Simulation summary

GaIn3Te2Se2 (P3m1), -4.5% uniaxial strain along [1-100] by PBE+D3(BJ) -> mean ε_trans 1.198 %